Boltzmann equation in r2SCAN predicts that CaAl2O4 (space group P21/c) (temperature: 300) has a κ_lat along the lowest-conductivity axis (T = 300 K, r²SCAN) of 2.55 W m-1 K-1, a κL,max/κL,min (r2SCAN, 300 K) of 1.15, a r2SCAN average phonon linewidth-to-frequency ratio at 300 K of 2.1 % and an off-diagonal fraction κOD/κL at 300 K (BTE, r2SCAN) of 30.75 %.